{"formula": "O3 Sc1 V1", "sg": "Ibca, no. 73", "case": "neutral v_O center, O-rich", "xc": "r²SCAN", "defect formation enthalpy ΔHf [eV]": 6.10}
{"formula": "Bi16 O40 Si1 Zr7", "sg": "Cm, no. 8", "xc": "r²SCAN", "density [g/cc]": 9.13, "energy above the convex hull of competing phases [meV atom⁻¹]": 107, "cohesive energy per atom [eV atom⁻¹]": 5.12}
{"formula": "Sr2MgWO6", "sg": "I4/m", "xc": "HSE06 with spin-orbit coupling where it matters, at 300 K", "electron density-of-states effective mass (HSE06) [m₀]": 3.93}
{"formula": "Ga1 Mn3 N1", "sg": "Pm-3m, no. 221", "xc": "r²SCAN", "density [g/cc]": 6.52, "energy above the convex hull of competing phases [meV atom⁻¹]": -13, "cohesive energy per atom [eV atom⁻¹]": 3.87, "electronic density of states at the Fermi level N(EF) [per eV per atom]": 0.53}